Simulation summary

zinc-blende CdTe, arsenic substituting for cadmium (As_Cd), μi = μi(pure element) for every species by DFT-HSE06 (remark: a lower state may be missing; not checked against measurements) => formation energy with Fermi level in mid gap 2.36 eV, most stable charge with Fermi level in mid gap 1 e, formation energy with Fermi level at valence band top (charge +1) 1.57 eV, formation energy with Fermi level at valence band top (charge 0) 2.83 eV, formation energy with Fermi level at valence band top (charge -1) 4.37 eV